r²SCAN predicts that an O atom (bonded to 2 In and 2 Ga; 3.70 Å from the defect) at an O vacancy holding one H (charge +1; as H on metal; the missing O was bonded to 1 In, 2 Ga and 1 Zn; nearest metals Zn at 2.0 Å, Ga at 2.2 Å, In at 2.3 Å, Zn at 3.3 Å and Ga at 3.4 Å) in amorphous-phase InGaZnO4 (remark: not checked against measurements; a learned potential made the glass; includes a lasting rearrangement of the glass; without the cell's charged background, about 0.2 eV higher per unit of positive charge; with the core hole its sign may differ) has an O 1s BE shift (initial state only) vs. mean O BE of the defect-free film of 0.17 eV and a defect-induced initial-state shift in the O 1s binding energy of the same atom of -0.16 eV.
r²SCAN predicts that an O atom (bonded to 4 Zn; 2.96 Å from the defect) at an O vacancy (charge +2; the missing O was bonded to 4 Zn; nearest metals Zn at 2.2 Å, Zn at 2.3 Å, Zn at 2.5 Å, Zn at 2.6 Å and Zn at 2.7 Å) in amorphous 1:3:6 indium-gallium-zinc oxide (remark: not checked against measurements; a learned potential made the glass; without the cell's charged background, about 0.2 eV higher per unit of positive charge; with the core hole its sign may differ) has an O 1s BE shift (initial state only) vs. mean O BE of the defect-free film of 0.19 eV and a defect-induced initial-state shift in the O 1s binding energy of the same atom of 0.37 eV.
r²SCAN gives an O atom (bonded to 2 Ga and 1 Zn; 2.88 Å from the defect) at an O vacancy holding one H (charge -1; as H on metal; the missing O was bonded to 3 Ga; nearest metals Ga at 1.8 Å, Ga at 2.0 Å, Ga at 2.3 Å, In at 2.8 Å and Ga at 2.9 Å) in amorphous In-Ga-Zn oxide (In:Ga:Zn = 1:4:1) (remark: not checked against measurements; a learned potential made the glass; metals trap two of the electrons, and in HSE06 such forms are almost never as stable as charge +1; includes a lasting rearrangement of the glass; without the cell's charged background, about 0.2 eV higher per unit of positive charge; with the core hole its sign may differ) an O 1s BE shift (initial state only) vs. mean O BE of the defect-free film of -0.64 eV and a defect-induced initial-state shift in the O 1s binding energy of the same atom of -0.01 eV.
r²SCAN predicts that an O atom (of a hydroxyl; neighbours In at 2.16 Å (which has 6 O), In at 2.16 Å (6 O), Zn at 2.39 Å (5 O); H at 0.985 Å; 0.98 Å from the defect) at interstitial H (charge +1; as a hydroxyl; nearest metals Zn at 2.2 Å, In at 2.5 Å, In at 2.6 Å, In at 2.7 Å and In at 2.9 Å) in amorphous 10:1:1 indium-gallium-zinc oxide (remark: not checked against measurements; a learned potential made the glass; without the cell's charged background, about 0.2 eV higher per unit of positive charge; with the core hole its sign may differ) has an O 1s BE shift (initial state only) vs. mean O BE of the defect-free film of 0.35 eV and a defect-induced initial-state shift in the O 1s binding energy of the same atom of 1.04 eV.
r²SCAN gives an O atom (bonded to 3 Zn; 3.48 Å from the defect) at an O vacancy holding two H (charge 0; as two H on metals; the missing O was bonded to 2 In and 2 Zn; nearest metals In at 2.2 Å, In at 2.2 Å, Zn at 2.6 Å, Zn at 3.1 Å and In at 3.7 Å) in amorphous 2:1:2 indium-gallium-zinc oxide (remark: not checked against measurements; a learned potential made the glass; with the core hole its sign may differ) an O 1s BE shift (initial state only) vs. mean O BE of the defect-free film of -0.12 eV and a defect-induced initial-state shift in the O 1s binding energy of the same atom of -0.22 eV.
r²SCAN predicts that an O atom (bonded to 1 In and 3 Zn; 3.78 Å from the defect) at an O vacancy holding one H (charge -1; as H on metal; the missing O was bonded to 1 In and 3 Zn; nearest metals Zn at 1.5 Å, Zn at 1.8 Å, In at 2.0 Å, Zn at 2.5 Å and Zn at 3.1 Å) in In-Zn-O in the amorphous phase (In:Zn at. ratio 1:3) (remark: not checked against measurements; a learned potential made the glass; it may ionize in a larger cell; metals trap two of the electrons, and in HSE06 such forms are almost never as stable as charge +1; without the cell's charged background, about 0.2 eV higher per unit of positive charge; with the core hole its sign may differ) has an O 1s BE shift (initial state only) vs. mean O BE of the defect-free film of -0.03 eV and a defect-induced initial-state shift in the O 1s binding energy of the same atom of 0.01 eV.
r²SCAN gives an O atom (bonded to 3 In and 1 Ga; 3.41 Å from the defect) at an O vacancy holding two H (charge +2; as one H on metal and a hydroxyl; the missing O was bonded to 2 In and 2 Zn; nearest metals In at 2.0 Å, Zn at 2.2 Å, In at 2.4 Å, Zn at 2.7 Å and Zn at 3.1 Å) in amorphous 3:1:1 indium-gallium-zinc oxide (remark: not checked against measurements; a learned potential made the glass; without the cell's charged background, about 0.2 eV higher per unit of positive charge; with the core hole its sign may differ) an O 1s BE shift (initial state only) vs. mean O BE of the defect-free film of -0.05 eV and a defect-induced initial-state shift in the O 1s binding energy of the same atom of 0.09 eV.
r²SCAN predicts that an O atom (neighbours Zn at 1.96 Å (which has 4 O), In at 1.99 Å (4 O), In at 2.07 Å (5 O)) in amorphous In-Ga-Zn oxide (In:Ga:Zn = 3:2:1) (defect-free, quenched sample 2) (remark: not checked against measurements; a learned potential made the glass) has an O 1s BE shift (initial state only) vs. mean O BE of the defect-free film of 0.03 eV.
r²SCAN predicts that an O atom (bonded to 1 In and 2 Ga; 2.89 Å from the defect) at interstitial H (charge +1; as a hydroxyl; nearest metals Ga at 2.4 Å, In at 2.7 Å, In at 2.8 Å, Ga at 2.9 Å and Zn at 3.0 Å) in amorphous 2:1:1 indium-gallium-zinc oxide (remark: not checked against measurements; a learned potential made the glass; without the cell's charged background, about 0.2 eV higher per unit of positive charge; with the core hole its sign may differ) has an O 1s BE shift (initial state only) vs. mean O BE of the defect-free film of 0.44 eV and a defect-induced initial-state shift in the O 1s binding energy of the same atom of 0.00 eV.
r²SCAN predicts that an O atom (bonded to 2 Ga and 1 Zn; 2.85 Å from the defect) at interstitial H (charge -1; as a hydroxyl; nearest metals Zn at 2.4 Å, In at 2.7 Å, In at 2.8 Å, Ga at 2.8 Å and Ga at 3.0 Å) in amorphous 1:3:2 indium-gallium-zinc oxide (remark: not checked against measurements; a learned potential made the glass; it may ionize in a larger cell; metals trap two of the electrons, and in HSE06 such forms are almost never as stable as charge +1; without the cell's charged background, about 0.2 eV higher per unit of positive charge; with the core hole its sign may differ) has an O 1s BE shift (initial state only) vs. mean O BE of the defect-free film of 0.05 eV and a defect-induced initial-state shift in the O 1s binding energy of the same atom of -0.31 eV.
r²SCAN predicts that an O atom (bonded to 2 In, 1 Ga and 1 Zn; to 2 In and 1 Ga without the defect; 2.84 Å from the defect) at an O vacancy holding two H (charge 0; as two H on metals; the missing O was bonded to 2 In and 2 Zn; nearest metals Zn at 1.8 Å, In at 2.2 Å, In at 2.4 Å, Zn at 3.0 Å and Ga at 3.4 Å) in amorphous In-Ga-Zn oxide (In:Ga:Zn = 1:1:2) (remark: not checked against measurements; a learned potential made the glass; with the core hole its sign may differ) has an O 1s BE shift (initial state only) vs. mean O BE of the defect-free film of 0.15 eV and a defect-induced initial-state shift in the O 1s binding energy of the same atom of -0.02 eV.
r²SCAN gives an O atom (bonded to 2 In and 1 Ga; 2.69 Å from the defect) at an O vacancy holding one H (charge -1; as H on metal; the missing O was bonded to 3 In and 1 Ga; nearest metals Ga at 1.6 Å, In at 2.3 Å, In at 2.6 Å, In at 3.0 Å and In at 3.6 Å) in In-Ga-O in the amorphous phase (In:Ga at. ratio 3:1) (remark: not checked against measurements; a learned potential made the glass; it may ionize in a larger cell; metals trap two of the electrons, and in HSE06 such forms are almost never as stable as charge +1; without the cell's charged background, about 0.2 eV higher per unit of positive charge; with the core hole its sign may differ) an O 1s BE shift (initial state only) vs. mean O BE of the defect-free film of -0.16 eV and a defect-induced initial-state shift in the O 1s binding energy of the same atom of 0.20 eV.
r²SCAN predicts that an O atom (bonded to 4 In; 3.36 Å from the defect) at an O vacancy (charge +2; the missing O was bonded to 3 In; nearest metals In at 2.2 Å, In at 2.4 Å, In at 2.6 Å, In at 3.2 Å and Zn at 3.3 Å) in In-Zn-O in the amorphous phase (In:Zn at. ratio 2:1) (remark: not checked against measurements; a learned potential made the glass; without the cell's charged background, about 0.2 eV higher per unit of positive charge; with the core hole its sign may differ) has an O 1s BE shift (initial state only) vs. mean O BE of the defect-free film of 0.33 eV and a defect-induced initial-state shift in the O 1s binding energy of the same atom of 0.06 eV.
r²SCAN predicts that an O atom (neighbours Zn at 1.91 Å (which has 4 O), Zn at 1.95 Å (3 O), Zn at 1.98 Å (4 O), In at 2.15 Å (6 O); 2.37 Å from the defect) at an O vacancy holding one H (charge -1; as H on metal; the missing O was bonded to 2 In and 2 Zn; nearest metals Zn at 1.9 Å, Zn at 2.0 Å, In at 2.2 Å, In at 2.4 Å and Zn at 3.3 Å) in In-Zn-O in the amorphous phase (In:Zn at. ratio 1:2) (remark: not checked against measurements; a learned potential made the glass; it may ionize in a larger cell; metals trap two of the electrons, and in HSE06 such forms are almost never as stable as charge +1; without the cell's charged background, about 0.2 eV higher per unit of positive charge; with the core hole its sign may differ) has an O 1s BE shift (initial state only) vs. mean O BE of the defect-free film of 0.16 eV and a defect-induced initial-state shift in the O 1s binding energy of the same atom of 0.34 eV.
r²SCAN predicts that an O atom (bonded to 1 In, 1 Ga and 1 Zn; 2.85 Å from the defect) at interstitial H (charge -1; as H on metal; nearest metals Ga at 1.7 Å, Zn at 1.7 Å, Ga at 2.5 Å, Zn at 2.7 Å and Ga at 3.0 Å) in amorphous In-Ga-Zn oxide (In:Ga:Zn = 1:2:1) (remark: not checked against measurements; a learned potential made the glass; usually not the lowest form at this charge; includes a lasting rearrangement of the glass; without the cell's charged background, about 0.2 eV higher per unit of positive charge; with the core hole its sign may differ) has an O 1s BE shift (initial state only) vs. mean O BE of the defect-free film of -0.49 eV and a defect-induced initial-state shift in the O 1s binding energy of the same atom of 0.21 eV.
r²SCAN predicts that an O atom (neighbours Ga at 1.84 Å (which has 4 O), Zn at 1.90 Å (3 O), Zn at 1.93 Å (4 O); 2.49 Å from the defect) at an O vacancy holding one H (charge +1; as H on metal; the missing O was bonded to 1 Ga and 3 Zn; nearest metals Zn at 1.5 Å, Zn at 2.1 Å, Zn at 2.1 Å, Ga at 2.4 Å and Zn at 3.4 Å) in Ga-Zn-O in the amorphous phase (Ga:Zn at. ratio 1:5) (remark: not checked against measurements; a learned potential made the glass; without the cell's charged background, about 0.2 eV higher per unit of positive charge; with the core hole its sign may differ) has an O 1s BE shift (initial state only) vs. mean O BE of the defect-free film of 0.11 eV and a defect-induced initial-state shift in the O 1s binding energy of the same atom of 0.53 eV.
r²SCAN predicts that an O atom (bonded to 3 In and 1 Ga; 3.60 Å from the defect) at an O vacancy (charge +2; the missing O was bonded to 4 In; nearest metals In at 2.3 Å, In at 2.3 Å, In at 2.5 Å, In at 2.6 Å and Ga at 3.7 Å) in amorphous 4:1:1 indium-gallium-zinc oxide (remark: not checked against measurements; a learned potential made the glass; without the cell's charged background, about 0.2 eV higher per unit of positive charge; with the core hole its sign may differ) has an O 1s BE shift (initial state only) vs. mean O BE of the defect-free film of 0.08 eV and a defect-induced initial-state shift in the O 1s binding energy of the same atom of 0.19 eV.
r²SCAN predicts that an O atom (bonded to 3 In and 1 Ga; to 2 In and 1 Ga without the defect; 3.76 Å from the defect) at interstitial H (charge -1; as H on metal; nearest metals Ga at 1.8 Å, In at 2.0 Å, In at 2.7 Å, In at 3.1 Å and In at 3.4 Å) in In-Ga-O in the amorphous phase (In:Ga at. ratio 1:1) (remark: not checked against measurements; a learned potential made the glass; usually not the lowest form at this charge; includes a lasting rearrangement of the glass; without the cell's charged background, about 0.2 eV higher per unit of positive charge; with the core hole its sign may differ) has an O 1s BE shift (initial state only) vs. mean O BE of the defect-free film of -0.26 eV and a defect-induced initial-state shift in the O 1s binding energy of the same atom of 0.18 eV.
r²SCAN predicts that an O atom (bonded to 1 Ga and 3 Zn; 3.66 Å from the defect) at an O vacancy holding two H (charge 0; as two H on metals; the missing O was bonded to 2 Ga and 1 Zn; nearest metals Ga at 1.8 Å, Zn at 2.0 Å, Zn at 2.5 Å, Zn at 2.6 Å and Zn at 3.5 Å) in Ga-Zn-O in the amorphous phase (Ga:Zn at. ratio 1:2) (remark: not checked against measurements; a learned potential made the glass; includes a lasting rearrangement of the glass; with the core hole its sign may differ) has an O 1s BE shift (initial state only) vs. mean O BE of the defect-free film of 0.44 eV and a defect-induced initial-state shift in the O 1s binding energy of the same atom of 0.12 eV.
r²SCAN predicts that an O atom (bonded to 4 In; 3.33 Å from the defect) at an O vacancy (charge 0; the missing O was bonded to 4 In; nearest metals In at 1.6 Å, In at 2.1 Å, In at 2.1 Å and In at 2.7 Å) in amorphous-phase In2O3 (remark: not checked against measurements; a learned potential made the glass; it may ionize in a larger cell; with the core hole its sign may differ) has an O 1s BE shift (initial state only) vs. mean O BE of the defect-free film of 0.35 eV and a defect-induced initial-state shift in the O 1s binding energy of the same atom of -0.10 eV.
r²SCAN predicts that an O atom (bonded to 3 In and 1 Zn; 2.63 Å from the defect) at an O vacancy holding two H (charge +2; as one H on metal and a hydroxyl; the missing O was bonded to 4 In and 1 Zn; nearest metals Zn at 2.0 Å, In at 2.3 Å, In at 2.6 Å, In at 2.7 Å and In at 2.8 Å) in In-Zn-O in the amorphous phase (In:Zn at. ratio 5:1) (remark: not checked against measurements; a learned potential made the glass; without the cell's charged background, about 0.2 eV higher per unit of positive charge; with the core hole its sign may differ) has an O 1s BE shift (initial state only) vs. mean O BE of the defect-free film of 0.65 eV and a defect-induced initial-state shift in the O 1s binding energy of the same atom of 0.28 eV.
r²SCAN predicts that an O atom (of a hydroxyl; neighbours In at 2.23 Å (which has 6 O), In at 2.25 Å (6 O); H at 0.986 Å; 0.99 Å from the defect) at interstitial H (charge -1; as a hydroxyl; nearest metals Ga at 2.3 Å, In at 2.6 Å, In at 2.7 Å, Ga at 2.7 Å and In at 2.9 Å) in amorphous In-Ga-Zn oxide (In:Ga:Zn = 2:2:1) (remark: not checked against measurements; a learned potential made the glass; the structure isn't a minimum in HSE06; metals trap two of the electrons, and in HSE06 such forms are almost never as stable as charge +1; without the cell's charged background, about 0.2 eV higher per unit of positive charge; with the core hole its sign may differ) has an O 1s BE shift (initial state only) vs. mean O BE of the defect-free film of -0.38 eV and a defect-induced initial-state shift in the O 1s binding energy of the same atom of 0.05 eV.
r²SCAN predicts that an O atom (bonded to 1 In and 3 Zn; 3.94 Å from the defect) at an O vacancy (charge +2; the missing O was bonded to 1 In, 1 Ga and 1 Zn; nearest metals Zn at 2.1 Å, Ga at 2.4 Å, In at 2.5 Å, In at 3.0 Å and Zn at 3.0 Å) in amorphous In-Ga-Zn oxide (In:Ga:Zn = 4:2:3) (remark: not checked against measurements; a learned potential made the glass; without the cell's charged background, about 0.2 eV higher per unit of positive charge; with the core hole its sign may differ) has an O 1s BE shift (initial state only) vs. mean O BE of the defect-free film of -0.40 eV and a defect-induced initial-state shift in the O 1s binding energy of the same atom of -0.38 eV.
r²SCAN gives an O atom (bonded to 2 In and 1 Ga; to 2 In, 1 Ga and 1 Zn without the defect; 2.55 Å from the defect) at an O vacancy (charge +2; the missing O was bonded to 2 In, 1 Ga and 1 Zn; nearest metals In at 2.1 Å, In at 2.3 Å, Ga at 2.4 Å, Zn at 2.9 Å and Ga at 3.3 Å) in amorphous In-Ga-Zn oxide (In:Ga:Zn = 3:1:2) (remark: not checked against measurements; a learned potential made the glass; includes a lasting rearrangement of the glass; without the cell's charged background, about 0.2 eV higher per unit of positive charge; with the core hole its sign may differ) an O 1s BE shift (initial state only) vs. mean O BE of the defect-free film of 0.35 eV and a defect-induced initial-state shift in the O 1s binding energy of the same atom of 0.01 eV.
r²SCAN predicts that an O atom (bonded to 1 In, 1 Ga and 1 Zn; 3.51 Å from the defect) at an O vacancy (charge 0; the missing O was bonded to 4 In; nearest metals In at 1.8 Å, In at 2.2 Å, In at 2.3 Å, In at 2.5 Å and In at 3.7 Å) in amorphous 5:1:3 indium-gallium-zinc oxide (remark: not checked against measurements; a learned potential made the glass; with the core hole its sign may differ) has an O 1s BE shift (initial state only) vs. mean O BE of the defect-free film of 0.08 eV and a defect-induced initial-state shift in the O 1s binding energy of the same atom of 0.15 eV.
r²SCAN gives an O atom (of a hydroxyl; neighbours Ga at 1.90 Å (which has 5 O), Ga at 2.01 Å (6 O); H at 0.969 Å; 0.97 Å from the defect) at interstitial H (charge +1; as a hydroxyl; nearest metals Ga at 2.3 Å, Ga at 2.6 Å, Ga at 2.7 Å, Ga at 2.8 Å and Ga at 2.9 Å) in amorphous-phase Ga2O3 (remark: not checked against measurements; a learned potential made the glass; includes a lasting rearrangement of the glass; without the cell's charged background, about 0.2 eV higher per unit of positive charge; with the core hole its sign may differ) an O 1s BE shift (initial state only) vs. mean O BE of the defect-free film of 0.69 eV and a defect-induced initial-state shift in the O 1s binding energy of the same atom of 1.01 eV.
r²SCAN gives an O atom (bonded to 2 In and 1 Ga; 3.68 Å from the defect) at interstitial H (charge -1; as H on metal; nearest metals Zn at 1.6 Å, Zn at 1.9 Å, Zn at 2.8 Å, Zn at 3.0 Å and In at 3.1 Å) in amorphous 2:1:3 indium-gallium-zinc oxide (remark: not checked against measurements; a learned potential made the glass; the structure isn't a minimum in HSE06; usually not the lowest form at this charge; without the cell's charged background, about 0.2 eV higher per unit of positive charge; with the core hole its sign may differ) an O 1s BE shift (initial state only) vs. mean O BE of the defect-free film of 0.26 eV and a defect-induced initial-state shift in the O 1s binding energy of the same atom of 0.03 eV.
r²SCAN gives an O atom (bonded to 1 In and 3 Zn; 3.50 Å from the defect) at interstitial H (charge +1; as a hydroxyl; nearest metals Zn at 2.4 Å, In at 2.8 Å, Zn at 2.8 Å, Zn at 2.8 Å and In at 2.9 Å) in amorphous In-Zn oxide (In:Zn = 1:5) (remark: not checked against measurements; a learned potential made the glass; includes a lasting rearrangement of the glass; without the cell's charged background, about 0.2 eV higher per unit of positive charge; with the core hole its sign may differ) an O 1s BE shift (initial state only) vs. mean O BE of the defect-free film of 0.09 eV and a defect-induced initial-state shift in the O 1s binding energy of the same atom of 0.20 eV.
r²SCAN gives an O atom (bonded to 2 In and 2 Zn; 2.62 Å from the defect) at an O vacancy holding two H (charge +2; as one H on metal and a hydroxyl; the missing O was bonded to 2 In and 1 Ga; nearest metals Ga at 1.7 Å, In at 2.1 Å, Zn at 3.2 Å, In at 3.3 Å and Zn at 3.4 Å) in amorphous 5:1:6 indium-gallium-zinc oxide (remark: not checked against measurements; a learned potential made the glass; without the cell's charged background, about 0.2 eV higher per unit of positive charge; with the core hole its sign may differ) an O 1s BE shift (initial state only) vs. mean O BE of the defect-free film of 0.20 eV and a defect-induced initial-state shift in the O 1s binding energy of the same atom of 0.01 eV.